First-principles data

HSE06 hybrid DFT predicts that the (11-20) surface of Hf2ZrC2N (space group P-3m1) (8.1 Å film) has an E_vac − E_F of 3.24 eV.
AM05 gives the (11-20) Hf2CBi surface (space group P6_3/mmc) (3.4 Å film) an E_vac − E_F of 4.21 eV.